Formula & Space group & System & Theory & Remark & E$_{abs}$ for electron photoemission to the conduction band from q = 0 (vertical) [eV] & Photon energy of vertical emission on hole capture at charge 0, if radiative [eV] \\
\hline
HfO2 & Pca21 & F on O's site, on the O site with 3 Hf neighbours at a mean 2.10 Å, net spin 0 μB at charge +1 and 1 μB at charge 0 & DFT-HSE06 & one charge is never the lowest (negative U); such energies were too low in their lab check & 1.69 & 4.39 \\